First-principles data

[PBEsol] Ni2PO5 (No. 70), S_P defect, substituted fraction x = 1/4: density of states within about 0.4 eV of the Fermi level = 0.221 states/eV per atom, net spin moment of the cell = 0.001 μB, largest spin moment on one atom = 1.310 μB
[r²SCAN+rVV10] Zr2PdNiGe4 (No. 6), Si_Ge defect (next to 3 Ge, 2 Ni, 2 Pd and 2 Zr), substituted fraction x = 1/16: density of states within about 0.4 eV of the Fermi level = 0.358 states/eV per atom